- InGaZnO4 in the amorphous phase, 13 O atoms (those within 4 Å of the defect) at interstitial H (charge -1; as H on metal; nearest metals Zn at 1.7 Å, In at 1.8 Å, Zn at 2.8 Å, In at 2.8 Å and Ga at 2.9 Å): DFT (r2SCAN) (remark: not checked against measurements; a learned potential made the glass; usually not the lowest form at this charge; without the cell's charged background, about 0.2 eV higher per unit of positive charge) mean initial-state ΔE_B(O 1s) relative to the same atoms with no defect -0.12 eV